Calculations on a palladium dopant on a magnesium site in rocksalt magnesium oxide (charge 0, spin 1, about Oh symmetry, nucleus: Mg with 6 O at 2.04 to 2.11 Å, 4.24 Å from the atom with the most spin, mean of 6 alike) with HSE06 hybrid DFT yield a ²⁵Mg quadrupolar coupling constant CQ of -2.50 MHz, a quadrupole asymmetry parameter of 0.00, a spin-up minus spin-down electron count in the atom's Voronoi cell of 0.007 electrons, a s contribution to the site's PAW-sphere spin magnetisation of 0.002 electrons, a p contribution to the site's PAW-sphere spin magnetisation of 0.002 electrons and a d-orbital spin population in the atom's PAW sphere of 0.001 electrons.

Calculations on Al on C's site next to Mg on C's site in C (space group Fd-3m) (charge 0, spin 1/2, about Cs symmetry, nucleus: Mg with 9 C at 1.82 to 2.09 Å and 1 Al at 2.16 Å, part of the defect, 3.59 Å from the atom with the most spin) with HSE06 hybrid DFT yield a ²⁵Mg quadrupolar coupling constant CQ of 8.75 MHz, a quadrupole asymmetry parameter of 0.64, a spin-up minus spin-down electron count in the atom's Voronoi cell of 0.007 electrons, a s contribution to the site's PAW-sphere spin magnetisation of -0.001 electrons, a p contribution to the site's PAW-sphere spin magnetisation of 0.003 electrons and a d-orbital spin population in the atom's PAW sphere of 0.005 electrons.

Calculations on a hafnium dopant on an aluminum site complexed with a magnesium dopant on an aluminum site in wurtzite aluminum nitride (charge -1, spin 1/2, about Cs symmetry, nucleus: Mg with 4 N at 2.01 to 2.07 Å, part of the defect, 3.11 Å from the atom with the most spin) with HSE06 hybrid DFT yield a ²⁵Mg quadrupolar coupling constant CQ of 5.54 MHz, a quadrupole asymmetry parameter of 0.60 and a spin-up minus spin-down electron count in the atom's Voronoi cell of 0.000 electrons.

Calculations on a magnesium dopant on a germanium site in alpha-quartz germanium dioxide (charge +2, spin 2, about C1 symmetry, nucleus: Mg with 5 O at 2.00 to 2.24 Å, part of the defect, 3.42 Å from the atom with the most spin) with PBEsol on HSE06 geometries (remark: a lower, rearranged state exists; the ground state is unsure; another electronic state than HSE06's) yield a ²⁵Mg quadrupolar coupling constant CQ of -11.9 MHz and a spin-up minus spin-down electron count in the atom's Voronoi cell of -0.008 electrons.